Calculated properties

We ran r2SCAN+rVV10 on a (0 0 1)-oriented surface of TaNi$_2$Te$_2$ (Pnma, #62) (nonmagnetic calculation) and found that its work function is 4.5 eV.

We ran r2SCAN+rVV10 on the (121) surface of Hf3Ge (P42/n) and found that its work function is 4.0 eV.

When a (0 0 1)-oriented surface of CaCo$_2$Si$_2$ (I4/mmm, #139) (nonmagnetic calculation) is calculated with r2SCAN+rVV10, the work function is 2.1 eV.

We ran r2SCAN+rVV10 on a (1 0 1)-oriented surface of TiTa$_6$W$_5$ (Immm, #71) and found that its work function is 4.1 eV.